r²SCAN+rVV10 gives CaHg<sub>4</sub> (I4/m) a net magnetic moment μ of 0.0 μB per atom.

r2SCAN predicts that O3-NaScO<sub>2</sub> has a lattice thermal conductivity along the a axis at 300 K from the Boltzmann transport equation with r2SCAN of 15.42 W/(m·K), a κ<sub>L</sub> along b at 300 K (r2SCAN, phonon BTE) of 15.42 W/(m·K), a κ<sub>L</sub> along c at 300 K (r2SCAN-BTE) of 6.94 W/(m·K), a Λ<sub>50</sub> at 300 K (phonon BTE, r2SCAN) of 15.8 nm, a κ<sub>L</sub> (avg., isotopically pure, 300 K, r2SCAN-BTE) of 12.59 W/(m·K) and a fractional four-phonon contribution to the inverse lifetime of heat-carrying phonons at 300 K from Boltzmann transport theory at the r2SCAN level of 9.0 %.

r2SCAN predicts that TaGa<sub>2</sub> (Pnma) has a net magnetic moment μ of 0.0 μB per atom.

HSE06 predicts that SrGaAsO (P63mc) (temperature: 300) has a κ<sub>L</sub>,c (300 K, BTE, HSE06) of 4.51 W/(m·K).

r²SCAN with independent particles and HSE06's gap, at long wavelengths gives chalcopyrite lithium aluminum ditelluride a long-wavelength birefringence in the independent-particle approximation of 0.012 and an index of refraction n(λ → ∞) at the independent-particle level of 2.40.

r²SCAN+rVV10 gives GeSb<sub>3</sub>S<sub>6</sub> (R3) a bulk modulus B of 20 GPa.

r2SCAN gives Pt<sub>7</sub>Cu (Fm-3m) a width of the energy window where the principal components of Re ε differ in sign of 0.00 eV, a chroma C* of 4, a CIE L* of 90, a CIELAB red–green component of 0.00, a b* (yellowness/blueness) of 4 and a smallest principal plasma frequency ħω_p of 7.36 eV.

r²SCANh predicts that Na<sub>3</sub>Bi<sub>2</sub>(BO<sub>3</sub>)<sub>3</sub> (P2<sub>1</sub>/c) has a calculated minimum direct energy gap of 4.68 eV, a calculated band gap with SOC of 4.16 eV, a mass density of 5.09 g/cc and an energy relative to competing phases of 36 meV per atom.

Boltzmann equation in r²SCAN predicts that HgGa4As4Se (R3m) has an off-diagonal share of the lattice thermal conductivity at 300 K from r2SCAN Boltzmann transport of 3.12 %, a lattice thermal conductivity anisotropy ratio κ<sub>max</sub>/κ<sub>min</sub> at 300 K (BTE, r2SCAN) of 5.52, a lattice thermal conductivity along the least conductive direction at 300 K (BTE, r2SCAN) of 1.02 W/(m·K), a mean relative spectral width of the phonon modes at 300 K from Boltzmann transport theory at the r²SCAN level of 2.46 %, an average κ<sub>L</sub> at 300 K (BTE, r2SCAN) of 4.10 W/(m·K) and an average lattice thermal conductivity at 300 K for a grain size of 20 nm (r2SCAN) of 2.16 W/(m·K).

r2SCAN predicts that TmScIn(0001) (P6<sub>3</sub>/mmc) has a surface energy per unit area of 1.3 J/m2.

r2SCAN predicts that CaIr2Ge2 (I4/mmm) has a mass density of 10.55 g/cc, an energy relative to competing phases of -99 meV per atom, a cohesive energy per atom of 5.54 eV/atom and a N(E<sub>F</sub>) of 0.25 per eV per atom.

PBEsol+DMFT at 600 K with no U on the anions predicts that Bi<sub>5</sub>Fe<sub>2</sub>O<sub>12</sub> (C2/m) (double counting: following, bands: pbesol, kelvin: 600, wavelength: 633) (remark: as a metal, which may be false) has a paramagnetic-phase gap from DMFT optics of 0.0 eV, a DMFT-calculated reflectivity R at λ = 633 nm of 23 %, an optical absorption coefficient α at λ = 633 nm (DMFT) of 14.4 per μm, a DMFT optical spectral weight below 0.5 eV relative to band theory of 34 %, a DMFT solar absorptance of a flat metal surface of 76 % and a daylight transmittance of a 10 nm film of the metal from dynamical mean-field theory of 68 %.